DFT results

[rVV10] Pt2ZrS4Te2 in P3m1, no. 156: near-Fermi-level density of states (DOS, window half-width ≈ 0.2 eV) = 0.217 states/eV per atom, Hill shear modulus = 26.88 GPa, Young's modulus (Voigt–Reuss–Hill average) = 66.89 GPa, elastic tensor component C11 = 129.2 GPa, elastic tensor component C12 = 36.40 GPa, elastic tensor component C13 = 22.80 GPa
[r²SCAN] CaGeF6 in Fm-3m, at 4 GPa: frequency of the lowest Γ-point optical mode (negative values denote imaginary frequencies) = -81.34 cm^-1, average ε_∞ = 1.864, mean long-wavelength refractive index = 1.365, extraordinary minus ordinary refractive index = 0.000
[PBEsol] CsNdS2 in R-3m, no. 166: net magnetization = 0.75 μ_B/atom
[LDA] CaCuGa2Si in Imm2, no. 44: near-Fermi-level density of states (DOS, window half-width ≈ 0.2 eV) = 0.202 states/eV per atom
[LDA] CsNaSeF6 in P312, no. 149: volume per atom = 18.9 Å^3/atom
[HSE06] diantimony pentoxide in Fdd2, no. 43, (001) in-plane biaxial strain of +2%, no out-of-plane cell relaxation: calculated E_g = 2.41 eV; vs measured: Sb2O5 (phase not stated): band gap 3.0 eV (anodic passive film on the metal)
[HSE06] Hf3C2N in P-3m1, no. 164, [0001]–[1-100] shear strain: +1.8%: calculated E_g = 0.00 eV
[LDA] Na2TlNbO4 in I-42m, no. 121: hole conductivity effective mass (directional harmonic mean) = 1.892 m0, elastic tensor component C11 = 109.3 GPa, elastic tensor component C12 = 37.05 GPa, elastic tensor component C13 = 39.32 GPa, elastic tensor component C33 = 55.44 GPa
[HSE06] AuAsO4 in C2/c, no. 15, keeping the AuPO4 lattice: calculated E_g = 3.79 eV
[HSE06] Ba2MgS3 in P-3m1: heat of formation = -1.94 eV/atom
[rVV10] NiAlF6 in C2/m, no. 12 (remark: without LO-TO splitting): highest optical phonon frequency at Γ = 640 cm^-1
[r²SCAN] CuGa3As2Te2 in P-4m2, no. 115, +1% biaxial strain parallel to (110): ε_⊥ (normal to the (110) plane) = -0.966 %
[SCAN+rVV10] MnCr2Se4 in P-1, no. 2 (remark: doubtful): hole conductivity effective mass (directional harmonic mean) = 0.418 m0
[HSE06] MnHgCl2 in C2/m, +1.6% biaxial strain in the (010) plane (remark: doubtful: it relaxed to a cell whose proportions differ from the given one's by over 8%): calculated E_g = 2.66 eV
[HSE06] ordered Ga0.75Al0.25As0.75Sb0.25 in R3m, no. 160, [0001]–[1-100] shear strain: +2.4%: calculated lowest direct bandgap = 0.669 eV, strain energy per atom = 1.678 meV atom⁻¹, shear stress τ = 0.923 GPa
[PBEsol] TaAlSn in Imma, no. 74: near-Fermi-level density of states (DOS, window half-width ≈ 0.4 eV) = 0.444 states/eV per atom, Hill shear modulus = 48.88 GPa, Young's modulus (Voigt–Reuss–Hill average) = 126.4 GPa, ω_max(Γ) of the simulation cell = 320.0 cm^-1, ν_VRH = 0.293, longitudinal sound velocity v_l (polycrystalline) = 4.534 km/s